Within AM05+SOC, LaPt4Pd (P-6m2) is found to have a D(E) averaged from about 0.2 eV below to about 0.2 eV above EF of 0.736 states/eV per atom.

hexagonal HfTaCSb (P63mc) (keeping the HfZrCSb lattice) was studied in hybrid DFT (HSE06), where its D(E) averaged from about 0.2 eV below to about 0.2 eV above EF equals 0.328 states/eV per atom.